First-principles data

r2SCAN+rVV10 gives P4/mmm CoPt(001) on Pnma SrCO3(100) (remark: this method failed a lab check: work of separation) a W_sep of 1.08 J m⁻².
r2SCAN with HSE06 band edges gives the Mo2C–AlP(001) interface (remark: this method failed a lab check: a barrier's change between two contacts on one III–V crystal; this method failed a lab check: a barrier's change between two nitrides or other such compounds on Si or Ge) an electron injection barrier of 0.78 eV and a hole injection barrier of 1.47 eV.
r2SCAN+rVV10 gives BeO(11-20) on top of bcc W(100) (remark: this method missed its lab check) a bulk static εr of the film material along the surface normal of 6.71 and an optical permittivity ε_opt of the film material (bulk crystal, along the film normal) of 2.95.
r2SCAN+rVV10 gives Cu2HgSiS4(010) on top of Cs2ZrCl6(111) a W_sep of 0.25 J m⁻², a shortest nearest-neighbour distance across the interface of 3.48 Å and a dipole potential step across the interface of 0.32 eV.
r2SCAN+rVV10 gives Mo2B(101) on top of Ba4As2O(110) (remark: this method failed a lab check: work of separation) a W_sep of 1.57 J m⁻².
r2SCAN with HSE06 band edges gives the LaSi2–CdTe(001) interface (remark: this method failed a lab check: a barrier's change between two contacts on one III–V crystal; this method failed a lab check: a barrier's change between two nitrides or other such compounds on Si or Ge) an electron injection barrier of 0.00 eV and a hole injection barrier of 1.24 eV.
r2SCAN+rVV10 gives Fe(100) on top of Cu2HgGeS4(001) (remark: this method failed a lab check: work of separation) a W_sep of 2.44 J m⁻².
r2SCAN gives lithium in copper at 800 K a grain boundary segregation free energy of -0.248 eV, a most negative segregation energy of -0.238 eV and an excess volume per solute atom of 0.374 Å³.